Calculated properties

## ZnGeI4, isolated sheet
PW91 results
EA: 4.02 eV

## GeSb2Te4, sheet
r2SCAN meta-GGA results
remark: doubtful
EA: 4.60 eV

## InTe, isolated sheet, on the lattice of InSe
PBE+D3(BJ) results
EA: 3.67 eV

## CrMoO6, isolated sheet
DFT (PBEsol) results
remark: doubtful
EA: 7.50 eV